r2SCAN+rVV10 gives hexagonal B₆P₅N (P6̄2m) (remark: doubtful: the cell and its end members may not have kept one structure) a BN–BP mixing energy (P63/mmc endmembers as reference) of 157.4 meV per atom.

rVV10 gives orthorhombic B₃PN₂ (Cmcm) (remark: doubtful: the cell and its end members may not have kept one structure) a BN–BP mixing energy (P63/mmc endmembers as reference) of 262.0 meV per atom.